Simulation summary

formula & space group & method & reciprocal of the direction-averaged inverse hole effective mass [m0] & largest on-site spin moment [Bohr magnetons] & maximum absolute local orbital moment [Bohr magnetons] \\
\hline
ErOH & F4̄3m & PBEsol+U+SOC & 1.563 & 2.836 & 3.571 \\